DFT results

Ge4SSe3 in Pmc21, sheet, 2 layers | r2SCAN (remark: doubtful) | ionization energy: 4.83 eV